HSE predicts that monoclinic Bi2ScSe3SCl in Cm (remark: doubtful: it includes the strain energy of another functional's geometry) has an excess enthalpy over a mechanical mixture of C2/m ScBi2S4Cl and C2/m ScBi2Se4Cl of -1.592 meV atom⁻¹.